Calculated properties

crystal & method & remark & result \\
\hline
Σ15 (5-12)[11-2] symmetric tilt grain boundary in diamond-cubic Si & HSE06 hybrid DFT & from thin grains and few k-points, so it can be tenths of an eV off; may depend on the cell's size & calculated band gap 1.39 eV; highest occupied level relative to the bulk valence band maximum -0.09 eV; lowest empty level relative to the bulk conduction band minimum 0.17 eV \\
the gas-phase reaction SiBr2 → SiBr + Br & CCSD(T)//PBE0-D3(BJ) & - & bond dissociation enthalpy at 298 K 354.9 kJ/mol \\